## gas-phase dissociation ZnCl(OAc)⁺ (rearranged) → ZnCl + OAc⁺ (rearranged)
ωB97M-V//ωB97X-D3(BJ) results
remark: not checked against measurements
dissociation energy at 0 K: 1.74 eV

## Cu$_2$O(100) with a bridging OH density of 5.6 nm⁻², as a model of the native oxide on Cu, reaction O-[C4H12NSi]* + HfCl4 → O-HfCl3* + [C4H12NSi]Cl at a full inhibitor layer of bis(dimethylamino)dimethylsilane (bound by SiMe2(NMe2)2 + H* → SiC4H12N* + C2H7N; 1.4 per nm²), less one molecule per cell,, 10 Pa gas pressure, 1.43 nm² cell
transition-state theory on rev-vdW-DF2//r2SCAN+rVV10 results
remark: not checked against measurements; with estimated vibrations
log10 of the net rate per site in s⁻¹, ignoring competing reactions (350 °C): -4.6

## AlN with 8.33% cation-site B doping in the layered-hexagonal (h-BN-type) phase, layers held planar, lattice-matched in plane to wurtzite (0001), biaxially strained by 0%, one SQS supercell (Al$_{44}$B$_4$N$_{48}$)
r2SCAN+rVV10 results
effective coordination number of Al: 3.5
mean bond length of Al: 1.821 Å
effective coordination number of B: 3.0
mean bond length of B: 1.488 Å
effective coordination number of N: 3.0
mean bond length of N: 1.750 Å

## hcp Ru (space group P63/mmc), Cr migration by the vacancy mechanism, path: the lowest for long-range travel, on Ru's site, paired with a vacancy of Ru
GGA-PBEsol results
remark: a rival form or path lies close; this method missed its lab check
migration volume (positive if pressure raises the barrier): 2.1 Å³
slope of the migration barrier with tensile biaxial strain in the (001) plane: -73 meV/%
slope of the migration barrier with tensile strain under uniaxial stress along [100] (minimum over orientations): -59 meV/%
slope of the migration barrier with tensile strain under uniaxial stress along [100] (maximum over orientations): 17 meV/%

## amorphous indium gallium zinc oxide with an atomic ratio of In:Ga:Zn = 1:2:1, O atom (neighbours Zn at 1.89 Å (which has 4 O), Ga at 1.90 Å (5 O), In at 2.26 Å (6 O), In at 2.29 Å (6 O)), 1 eV broadening applied, energies calibrated with the experimental ZnO peak, for defect-free quenched realization 2 after reorganising to a lower-energy structure
r2SCAN with a full core hole results
remark: such values missed their lab check; a learned potential made the glass
onset of the O K-edge absorption (where the cross-section reaches 0.25 Mb): 532.16 eV
centroid of the O K-edge absorption (over 528 to 548 eV): 538.73 eV
peak energy of the O K-edge absorption (1st of 4 peaks): 534.4 eV
peak energy of the O K-edge absorption (2nd of 4 peaks): 537.5 eV
peak energy of the O K-edge absorption (3rd of 4 peaks): 539.3 eV
peak energy of the O K-edge absorption (4th of 4 peaks): 543.7 eV

## CH$_3$F adsorbed on the bare (111) facet of Cu, molecularly adsorbed at 1.14 per nm²
r2SCAN+rVV10 results
remark: this method missed its lab check
adsorption energy (negative if bound): -0.28 eV

## WSi2 (space group I4/mmm), cleavage on the (101) plane, C11b structure, cut between atomic planes 0.98 Å apart, with Si outermost on both sides
r²SCAN results
density of broken bonds: 51.7 per nm²
longitudinal elastic stiffness along the plane's normal: 481 GPa

## amorphous Si$_{52}$N$_{56}$H$_{16}$ (a model of Si-rich SiN:H at 13 at.% H concentration), reaction Si-N + H2O → Si-OH + H-N of one molecule with one Si-N bond, at one 1.78 Å bond picked for a low transition state, with the attacked Si bonded to 3 N and 1 Si, and the leaving N to 3 Si at angles of 103° and 113° to the bond, in the product
r2SCAN+rVV10 results
remark: the glass is a bond-switching model
distance from the attacked Si to the leaving N: 2.53 Å
distance from the attacked Si to the molecule's O: 1.66 Å
distance from the molecule's O to the transferred H: 2.15 Å
distance from the leaving N to the transferred H: 1.02 Å

## TaC(001)/monoclinic HfO$_2$(001)/TaC(001), Hf atom (bonded to 5 O at 1.91 to 2.18 Å; 3.0 Å into the monoclinic HfO2(001) from the electrode's outer plane) in a stack
r2SCAN ΔSCF results
remark: atoms' shifts narrowly missed their lab check; one small model of the interface; a final state screened by an electron from the metal, up to 1 eV under the poorly screened one; the oxide's binding energies are probably too high
difference of the Hf 4f binding energy from that of gaseous HfF4 (the solid's counted from the Fermi level, and the gas's from the vacuum level): -8.46 eV

## gaseous Zn(SiClF2)Cl
ωB97X-D3(BJ) results
dipole moment: 0.21 D

## polar Pca2₁ phase of ZrO$_2$ with 6.25 cat.% La and 6.25 cat.% Nb, (001) layer biaxially strained by +2%, one Zr$_{28}$La$_2$Nb$_2$O$_{64}$ quasirandom cell, no configurational averaging
GGA-PBEsol results
remark: not checked against measurements
mean static permittivity (at fixed strain): 32.5
static permittivity normal to the film (at fixed strain): 34.1
mean optical permittivity: 5.56
static permittivity along the long axis a (at fixed strain): 25.1
static permittivity along b (at fixed strain): 38.4
static permittivity along the polar axis c (at fixed strain): 34.1

## P42/nmc HfO$_2$ containing 3.12% uncompensated V_O per O site, in-plane lattice fixed to that of the (111)-oriented polar phase under -2% biaxial strain, own lowest-energy orientation, Hf$_{32}$O$_{62}$ supercell
r²SCAN results
remark: not checked against measurements; the tetragonal cell is distorted, and is tetragonal only on average
shortest edge of the pseudocubic cell: 5.100 Å
middle edge of the pseudocubic cell: 5.102 Å
longest edge of the pseudocubic cell: 5.268 Å

## second transition state in the aqueous cleavage of the Nb-N bond of NbO(OH)2-NHNbO(OH)2 (a cluster model of the oxidised surface of a nitride of Nb) by F⁻, 3 further explicit waters, etchant at 1 mol/L, a path on which the metal first binds the new group; at this point: Nb-N breaks
ωB97M-V/SMD//B3LYP-D4 results
remark: the vibrations don't confirm a saddle
intrinsic atomic orbital charge on the central Nb: 1.87 e
intrinsic atomic orbital charge on the leaving N: -0.92 e

## bare W(110), reaction [C2H3O2]* + MoCl5 → Cl* + [C2H3O2]MoCl4* at a full inhibitor layer of acetic acid (bound by AcOH → C2H3O2* + ½ H2; 7.4 per nm²), less one molecule per cell,, 1.48 nm² cell
optB88-vdW//r2SCAN+rVV10 results
remark: not checked against measurements; from a constrained structure, not a true saddle; the adsorbed precursor is ionized, so this holds only at about one per cell; the true top may be higher
activation barrier (from the adsorbed state): 3.14 eV

## SiO$_2$-covered Si(001) (model #2), added S atom (bonded to 2 Si at 2.10 to 2.16 Å with an angle of 103°; 0.9 Å into the Si from the interface) at a regular Si-Si bond with added S (charge 0; 1.6 Å into the Si from the interface) in a stack
HSE06 ΔSCF results
remark: atoms' shifts narrowly missed their lab check; one small model of the interface; the passivant doesn't stay bonded at the defect; the named bond stays whole, and another breaks
core-level S 2p3/2 binding energy (from the valence band maximum of Si, calibrated to one measured line): 161.25 eV

## gaseous [BeH2]2
PBE0-D3(BJ) results
dipole moment: 0.00 D
HOMO energy: -8.77 eV
calculated HOMO-LUMO gap: 6.33 eV
zero-point energy: 83.9 kJ/mol
standard entropy at 298 K: 231 J/(mol K)
harmonic wavenumber of the strongest infrared band: 1454 cm-1

## cubic BN (boron nitride) (space group #216), interstitial Ta (Ta$_{\mathrm{i}}$)
HSE results
remark: a lower state may be missing; not converged with the cell's size; spin-orbit coupling matters here, and is left out; less sure for a partly filled d or f shell; the host's gap may be too narrow; the guest may have taken a host atom's site; this method missed its lab check
transition level above valence band (+3/+1): 1.81 eV
transition level below conduction band (+3/+1): 3.98 eV
transition level above valence band (+1/-1): 4.12 eV
transition level below conduction band (+1/-1): 1.67 eV

## α-cristobalite SiO$_2$(101) slab bearing 4.9 single silanols (≡Si-OH) per square nanometer of surface, band of the bend of OH bonded to Hf and Si (one mode per cell) at the reacting site after the step O-H* + HfBr4 → O-HfBr3* + HBr, computational cell 1.6 nm² in area
GGA-PBEsol results
remark: such values missed their lab check in r2SCAN+rVV10; the product may have lower forms
harmonic wavenumber: 1161 cm-1

## NiAl (space group Pm-3m), under a constant hydrostatic pressure of 8 GPa, in tension along [100], other stresses relaxed, stress and strain counted from the hydrostatic state
GGA-PBEsol results
true tensile stress (at 15% tensile strain): 10.1 GPa
true tensile stress (at 17.5% tensile strain): 11.5 GPa
true tensile stress (at 20% tensile strain): 12.7 GPa
true tensile stress (at 22.5% tensile strain): 14.0 GPa
true tensile stress (at 25% tensile strain): 16.2 GPa
true tensile stress (at 27.5% tensile strain): 18.8 GPa

## amorphous Si$_3$N$_4$ surface with 4.3 NH$_2$ nm⁻² and 4.3 NH nm⁻², reaction N-H* + Hf(NMe2)4 → N-Hf(NMe2)3* + HNMe2 (Hf(NMe2)4 = tetrakis(dimethylamido)hafnium) at a full inhibitor layer of butanoic acid (bound by nPrCOOH + NH2* → C4H7O2* + NH3; 4.3 per nm²), less one molecule per cell,, 1.16 nm² of surface per supercell
optB88-vdW//r2SCAN+rVV10 results
remark: not checked against measurements; its edge-sharing tetrahedra may be unusually reactive; one patch of a glass that a learned potential made; the slab has a lower form
reaction energy (from the separated reactants to the adsorbed products): 1.01 eV

## reactant complex of the gas-phase abstraction Ir(MeCp)(cod) + OH → Ir(cyclo[C(CH2)CHCHCHCH])(cod) + H2O, doublet; cod: 1,5-cyclooctadiene
ωB97M-V//ωB97X-D3(BJ) results
remark: not checked against measurements
enthalpy at 298 K relative to the separated reactants: -57.6 kJ/mol

## N$_2$O on an initially clean TiO$_2$(101) surface, anatase polymorph, molecularly adsorbed at 0.86 per nm²
rev-vdW-DF2//r2SCAN+rVV10 results
adsorption energy (negative if bound): -0.40 eV

## the reaction CH2C* → CH2* + C* on Al-terminated Al3Ta(110)
RPBE//rev-vdW-DF2 results
activation barrier from the adsorbed reactant: 1.95 eV

## reaction of [VO$_2$(H$_2$O)$_4$]⁺ with C$_2$H$_4$O$_2$ in water to give [VO$_2$(C$_2$H$_4$O$_2$)(H$_2$O)$_3$]⁺ and H$_2$O, ligand, in any protonation state: acetate
PBE0-D3(BJ)/SMD//B3LYP-D4 with no outer waters results
remark: not checked against measurements, and ωB97M-V/SMD's mean absolute error on binding constants is 8.1 log units
log10 of the equilibrium constant at 25 °C: 0.1

## free pair of neutral xenon and osmium atoms, lowest electronic state found, classical scattering, repulsive part of the potential, Xe projectile on a stationary Os target, lab-frame energy
scalar-relativistic r2SCAN results
remark: not checked against measurements
nuclear stopping cross section (at 169 eV): 475 eV Å²
nuclear stopping cross section (at 507 eV): 937 eV Å²
nuclear stopping cross section (at 1690 eV): 1800 eV Å²
nuclear stopping cross section (at 5071 eV): 3040 eV Å²

## antipolar orthorhombic (Pbca) Hf$_{0.5}$Zr$_{0.5}$O$_2$ doped with 6.25 cat.% La, charge-compensated by oxygen vacancies on 1.56% of the O sites, on a (111) polar-phase template at +3% epitaxial strain, in its own energetically favored orientation, one Hf$_{15}$Zr$_{15}$La$_2$O$_{63}$ quasirandom configuration
r²SCAN results
remark: not checked against measurements
shortest edge of the pseudocubic cell: 5.151 Å
middle edge of the pseudocubic cell: 5.162 Å
longest edge of the pseudocubic cell: 5.335 Å

## hexagonal Mg-Au-Ga compound MgAu$_2$Ga (space group #194)
RPBE results
remark: not checked against measurements
electron-phonon coupling constant λ: 0.371
transport electron-phonon coupling constant λ_tr (along a): 0.366
transport electron-phonon coupling constant λ_tr (along c): 0.365
logarithmic average phonon energy ω_log: 8.90 meV

## an isolated pair of neutral Mg and Os atoms, lowest electronic state found
scalar-relativistic r2SCAN results
energy of the next electron configuration found above the lowest (2.4 Å apart): 0.27 eV

## reaction TaCl5(g) + 9/2 SiH4(g) → TaSi2(s) + 5/2 SiCl2(g) + 9 H2(g)
ωB97M-V with measured sublimation enthalpies and rev-vdW-DF2's formation energy of the solid results
remark: this method missed its lab check
reaction enthalpy at 298 K: 1.14 eV

## amorphous InGaZnO4 (cooled at 270 K/ps), In atom (bonded to 5 O; 3.92 Å from the defect) at an O vacancy (charge +2; the missing O was bonded to 2 In and 2 Zn; nearest metals In at 2.2 Å, In at 2.4 Å, Zn at 2.7 Å, Zn at 2.9 Å and Zn at 3.1 Å)
HSE06 on r2SCAN geometries results
remark: such values missed their lab check, which had only other elements; a learned potential made the glass
quadrupole coupling C_Q of ¹¹⁵In: 235 MHz

## Mo5 cluster on Al(111), most stable isomer not lying flat on the surface
r2SCAN+rVV10 results
shortest Mo-Mo distance within the cluster: 2.30 Å
shortest distance to a surface Al atom: 2.52 Å
net Hirshfeld spin moment on the cluster: 0.0 μB
adhesion energy against the free cluster frozen in this shape (positive if bound): 10.45 eV

## 4H-silicon carbide, interstitial Be (Be$_{\mathrm{i}}$), most stable configuration on the diffusion path
GGA-PBEsol results
remark: not checked against measurements
lowest principal value of the elastic dipole (positive if it expands the crystal) (charge +2, Fermi level at the valence band top): -1.7 eV
middle principal value of the elastic dipole (positive if it expands the crystal) (charge +2, Fermi level at the valence band top): 7.8 eV
highest principal value of the elastic dipole (positive if it expands the crystal) (charge +2, Fermi level at the valence band top): 7.8 eV